We ran r2SCAN+rVV10 on polar orthorhombic (Pca21) HfO2 with Gd on 6.25% of the cation sites and compensating vacancies on 1.56% of the O sites ((111) film at 0% biaxial strain, one quasi-random Hf30Gd2O63 cell, uniform polarization reversal with the polar and spacer layers swapping roles) (remark: not checked against measurements) and found that its switching barrier E_b is 66.2 meV per formula unit, its energy of the switched state relative to the initial state, with the dopant sites unchanged is 18.6 meV per formula unit, its ferroelectric polarization P_s along c, half of the total reversal 2P_s is 49.3 μC cm⁻² and its spontaneous polarization in the film thickness direction is 28.7 μC cm⁻².
When ZrO2:Ce (Pca2₁, Ce on 12.5% of cation sites) (Zr28Ce4O64 SQS (one configuration), (001) film strained biaxially by -2%, collective polarization reversal with role reversal of polar and spacer layers) is calculated with DFT (LDA) (remark: not checked against measurements), the switching barrier E_b is 12.3 meV per formula unit, the energy of the switched state relative to the initial state, with the dopant sites unchanged is 6.6 meV per formula unit and the ferroelectric polarization P_s along c, half of the total reversal 2P_s is 50.8 μC cm⁻².
When wurtzite-type AlN with calcium substituted on 8.33% and hafnium on 8.33% of the cation sites ((0001) film, in-plane biaxial strain +3%, a single quasi-random Al40Ca4Hf4N48 configuration, best (lowest) unconstrained path found for reversing P in 48 f.u.) is calculated with HSE06 on r2SCAN+rVV10 geometries (remark: not checked against measurements), the switching barrier E_b is 57.8 meV per formula unit.
When polar orthorhombic (Pca21) ZrO2 with Ge on 6.25% of the cation sites and Ti on 6.25% of the cation sites (0 GPa, one Zr28Ge2Ti2O64 quasirandom supercell, lowest of the unconstrained ferroelectric switching paths found, 32 formula units) is calculated with DFT (LDA) (remark: not checked against measurements; the polar phase is strongly distorted; the path passes a structure below both polar states), the switching barrier E_b is 5.0 meV per formula unit.
When polar orthorhombic (Pca21) Hf0.5Zr0.5O2 with Sr on 3.12% of the cation sites and compensating vacancies on 1.56% of the O sites ((001) film, in-plane biaxial strain -1%, a single quasi-random Zr16Hf15SrO63 configuration, best (lowest) unconstrained path found for reversing P in 32 f.u.) is calculated with DFT-PBEsol (remark: not checked against measurements), the switching barrier E_b is 29.3 meV per formula unit.
When polar orthorhombic (Pca21) HfO2 with Ba on 6.25% of the cation sites and Nb on 12.5% of the cation sites (σ = 0, one Hf26Nb4Ba2O64 SQS supercell, coherent polarization reversal with polar/spacer layer exchange) is calculated with DFT-r2SCAN (remark: not checked against measurements), the switching barrier E_b is 26.8 meV per formula unit, the energy of the switched state relative to the initial state, with the dopant sites unchanged is -11.2 meV per formula unit and the ferroelectric polarization P_s along c, half of the total reversal 2P_s is 46.6 μC cm⁻².
When polar orthorhombic (Pca21) ZrO2 with Ca on 6.25% of the cation sites and W on 6.25% of the cation sites (0 GPa, one Zr28Ca2W2O64 quasirandom supercell, lowest of the unconstrained ferroelectric switching paths found, 32 formula units) is calculated with r2SCAN+rVV10 (remark: not checked against measurements), the switching barrier E_b is 14.0 meV per formula unit.
When polar orthorhombic (Pca21) ZrO2 with Sc on 6.25% of the cation sites and Mo on 3.12% of the cation sites (stress-free, one quasi-random Zr29Sc2MoO64 cell, lowest unconstrained path found for polarization reversal in 32 formula units) is calculated with DFT-PBEsol (remark: not checked against measurements), the switching barrier E_b is 30.3 meV per formula unit.
When polar orthorhombic (Pca21) ZrO2 with Ga on 6.25% of the cation sites and compensating vacancies on 1.56% of the O sites (film orientation (111), biaxial strain -1%, one Zr30Ga2O63 SQS, switching path: uniform, via Pbcm, oxygen through the cation planes) is calculated with DFT-PBEsol (remark: not checked against measurements; the polar phase is strongly distorted), the switching barrier E_b is 118.8 meV per formula unit, the energy of the switched state relative to the initial state, with the dopant sites unchanged is 6.8 meV per formula unit and the ferroelectric polarization P_s along c, half of the total reversal 2P_s is 74.0 μC cm⁻².
We ran DFT (LDA) on wurtzite-type GaN with calcium substituted on 25% and tin on 25% of the cation sites (0 GPa, one Ga24Ca12Sn12N48 quasirandom supercell, lowest of the unconstrained ferroelectric switching paths found, 48 formula units) (remark: not checked against measurements) and found that its switching barrier E_b is 66.4 meV per formula unit.
We ran DFT-PBEsol on wurtzite Al0.75Sc0.25N with Hf on 6.25% of the cation sites and compensating vacancies on 2.08% of the cation sites ((0001) film at -2% biaxial strain, one quasi-random Al32Sc12Hf3N48 cell, uniform polarization reversal through the layered hexagonal structure) (remark: not checked against measurements) and found that its switching barrier E_b is 274.4 meV per formula unit, its energy of the switched state relative to the initial state, with the dopant sites unchanged is 8.1 meV per formula unit and its ferroelectric polarization P_s along c, half of the total reversal 2P_s is 113.7 μC cm⁻².
When vacancy-compensated Na-doped wurtzite Zn0.67Mg0.33O (Na on 8.33% of cation sites, vacancies on 4.17% of O sites) (0 GPa, one Zn28Mg16Na4O46 quasirandom supercell, lowest of the unconstrained ferroelectric switching paths found, 48 formula units) is calculated with r2SCAN+rVV10 (remark: not checked against measurements), the switching barrier E_b is 42.3 meV per formula unit.